First-principles data

LiCuO$_{2}$ (space group C2/m) was studied in SevenNet-0 (machine-learned potential), where its formation enthalpy equals -1.12 eV per atom.